Within r2SCAN+rVV10, one Ar atom in amorphous SiCN:H with a hydrogen content of 39 at.% (simulation cell Si36N22C28H54) (at the diffusion bottleneck of one supercell, ring containing 12 Si, 5 C and 7 N, centred 1.4 Å from the nearest atom of the undistorted network, closest approach Ar···H 2.29 Å) (remark: not checked against measurements; the glass is a bond-switching model) is found to have an overall permeation barrier along the optimal minimum-energy path (MEP) through the glass, referenced to the isolated gas species of 1.73 eV, a diffusion energy barrier ΔE_diff (top of the easiest pathway through the glass, with the lowest-energy site as zero) of 1.99 eV and a ZPE-corrected minus uncorrected permeation barrier of 0.03 eV.